r²SCAN+rVV10 predicts that Mg2P2Se6 [C2/m] (at 600 K) has a frequency at 50% cumulative lattice thermal conductivity for 100 nm grains of 48 cm⁻¹ and a frequency at 90% cumulative lattice thermal conductivity for 100 nm grains of 95 cm⁻¹.

r²SCAN+U predicts that CrGeSbO6 [P42nm] (at T = 600 K) has a frequency at 50% cumulative lattice thermal conductivity for 100 nm grains of 129 cm⁻¹ and a frequency at 90% cumulative lattice thermal conductivity for 100 nm grains of 307 cm⁻¹.